{"formula": "Pd2Rh3B2", "sg": "C2/m, No. 12", "xc": "r²SCAN", "elastic stiffness constant C15 [GPa]": -0.5, "elastic stiffness constant C25 [GPa]": -4.3, "elastic stiffness constant C35 [GPa]": -10.4}